Within r2SCAN, an O atom (bonded to 2 In and 2 Ga; to 1 In and 2 Ga without the defect; 2.77 Å from the defect) at interstitial H (charge -1; as H on metal; nearest metals Ga at 1.7 Å, Zn at 1.8 Å, Zn at 2.1 Å, Zn at 3.3 Å and Ga at 3.7 Å) in a-InGaZnO₄ (low density, 5.53 g/cc) (remark: not checked against measurements; a learned potential made the glass; usually not the lowest form at this charge; includes a lasting rearrangement of the glass; without the cell's charged background, about 0.2 eV higher per unit of positive charge; with the core hole its sign may differ) is found to have an initial-state O 1s binding-energy shift (relative to its element's mean in the defect-free film) of 0.19 eV and an initial-state O 1s binding-energy shift (relative to the same atom without the defect) of -0.37 eV.